Computed values

Calculations on N substituting for O in Hg5O4Cl2 (Ibam) (1 in 16) with r²SCAN+D3(BJ)-ATM yield a substitution energy of 3.41 eV.
Calculations on a Fe dopant on a Mg site in MgLa2GeO6 (R-3) (site fraction 1/4) with PBEsol yield a substitution energy of 4.27 eV.
With r2SCAN, we obtain for Hf substituting for Ta in Ba2TiTaO6 (Fm-3m) (1 in 4) a substitution energy of -1.98 eV.
With SevenNet-l3i5 (machine-learned potential), we obtain for a Se dopant on a P site (next to 2 Al and 2 In) in In4Al2N3P3 (Cm) (site fraction 1/9) a substitution energy of -0.85 eV.
Calculations on a Mg dopant on an Al site in aluminium vanadate (AlVO4) (P2/c) (site fraction 1/4) with PBEsol yield a substitution energy of 2.77 eV.
With BEEF-vdW, we obtain for an Al dopant on a Ga site (site 1 of 3) in Sr2Pt3AuGa4 (C222) (site fraction 1/12) a substitution energy of -0.23 eV.
With r²SCAN-L, we obtain for a Na dopant on a Sr site in SrHg3 (P63/mmc) (site fraction 1/6) (remark: doubtful: it includes the strain energy of another functional's geometry) a substitution energy of 0.83 eV.
With LDA, we obtain for a Ru dopant on a Fe site in FeRhNi6 (P4/mmm) (site fraction 1/4) (remark: doubtful: it includes the strain energy of another functional's geometry) a substitution energy of 0.70 eV.
Calculations on a Li dopant on an Ag site (10-fold site) in Ag3Te2 (P2) (site fraction 1/18) with HSE06 yield a substitution energy of -1.26 eV.
With r2SCAN, we obtain for a Li dopant on a Pd site (site 1 of 3) in Ca3La3Pd4 (C2) (site fraction 1/12) a substitution energy of 1.92 eV.
Calculations on a Ga dopant on an In site (site 2 of 3) in Cu4In3Sn (Pmm2) (site fraction 1/12) with AM05 (remark: doubtful: it includes the strain energy of another functional's geometry) yield a substitution energy of -0.08 eV.
With PBEsol, we obtain for an Al dopant on a Ti site in anti-CdI2-type dititanium oxide (P-3m1) (site fraction 1/18) a substitution energy of 0.92 eV.
With r2SCAN, we obtain for a N dopant on a P site in chalcopyrite cadmium silicon phosphide (site fraction 1/16) a substitution energy of 0.10 eV.
Calculations on a Mn dopant on a Nb site in Zr2NbSi2 (P4/mbm) (site fraction 1/6) with r²SCAN+rVV10 yield a substitution energy of 0.76 eV.
Calculations on a Zn dopant on a Mg site (12-fold site) in Mg8YAg4 (C2/m) (site fraction 1/16) with SevenNet-0 (machine-learned potential) yield a substitution energy of -0.02 eV.
With r2SCAN, we obtain for a Pb dopant on an In site in InGaAsSb (P3m1) (site fraction 1/9) (remark: doubtful) a substitution energy of 1.18 eV.
Calculations on a Cr dopant on a Fe site in LFP (LiFePO4) (Cmcm) (site fraction 1/4) with r²SCAN+rVV10 (remark: doubtful: the reference from which the result counts may be unsound) yield a substitution energy of -0.91 eV.
With r2SCAN, we obtain for a Bi dopant on a Hg site (site 1 of 2) in CdHg3Te4 (Amm2) (site fraction 1/12) a substitution energy of 1.19 eV.
Calculations on a La dopant on a Ba site in BaCa2Mg (C2/m) (site fraction 1/8) with MACE-MPA-0 (machine-learned potential) yield a substitution energy of 0.05 eV.
Calculations on a Pt dopant on an Au site in Li2AuSn2 (Fddd) (site fraction 1/6) with r²SCAN+SOC (remark: doubtful: it includes the strain energy of another functional's geometry) yield a substitution energy of -0.39 eV.
Calculations on Se substituting for S in In2S3 (R-3c) (1 in 24) with r2SCAN yield a substitution energy of 0.28 eV.
With HSE06, we obtain for Se substituting for Sb (site 3 of 4) in InAl5As2Sb4 (P3m1) (1 in 12) (remark: doubtful: it includes the strain energy of another functional's geometry) a substitution energy of 0.05 eV.
With r2SCAN, we obtain for Se substituting for P (site 1 of 3) in In6N2P3As (P3m1) (1 in 9) a substitution energy of -0.62 eV.
With vdW-DF2, we obtain for a Bi dopant on an Al site in RuAl2 (Fddd) (site fraction 1/16) (remark: doubtful: it includes the strain energy of another functional's geometry) a substitution energy of 4.74 eV.
With PBEsol, we obtain for a Mg dopant on a Ca site in CaRhGe3 (I4mm) (site fraction 1/5) a substitution energy of 2.05 eV.
Calculations on Cu substituting for Cd (site 5 of 7) in Cd7Se6Te (R3m) (1 in 21) with PBEsol (remark: doubtful: it includes the strain energy of another functional's geometry) yield a substitution energy of 1.59 eV.
Calculations on Mg substituting for Cu (site 1 of 2) in Cu2ZnSnO4 (Pmm2) (1 in 8) with r²SCAN+D3(BJ)-ATM yield a substitution energy of -4.19 eV.
Calculations on a Pb dopant on a Ta site in Ta2Nb3Ru5 (P2/m) (site fraction 1/6) with r2SCAN yield a substitution energy of 2.11 eV.
With PBEsol, we obtain for a Pb dopant on a Sb site in TiPd5Sb (P4/mmm) (site fraction 1/4) a substitution energy of 0.53 eV.
With HSE06, we obtain for Hf substituting for Nb in NbS (P-3m1) (1 in 18) a substitution energy of -0.96 eV.
Calculations on a Mn dopant on a Ni site in CoNi2Sn4 (R-3m) (site fraction 1/8) with HSE06 (remark: doubtful) yield a substitution energy of -1.94 eV.
With PBEsol, we obtain for a Cu dopant on a Zn site (next to 4 Ru and 8 Zn) in RuAg2Zn5 (C2/m) (site fraction 1/20) a substitution energy of -0.04 eV.